Computed values

* Zn at the Σ5 (001) twist GB in fcc Rh, solute on the Rh site 1.1 Å away from the interface plane, boundary area of 0.72 nm² per solute atom: DFT (r2SCAN) (remark: this method missed its lab check) E_seg relative to a substitutional site in bulk Rh (negative if bound) -0.21 eV
* Sn segregant at the Ti-terminated Rh(111)/TiN(111) coincidence interface, 1 solute per 1.00 nm², 16:13 surface unit cell match, twist angle 13.9°, TiN strain -0.4% and -0.4%: RPBE (remark: not checked against measurements; an idealized interface, with no sites tried inside the TiN) segregation energy at the most stable site, relative to a substitutional site in bulk Rh (negative = favorable segregation) -0.22 eV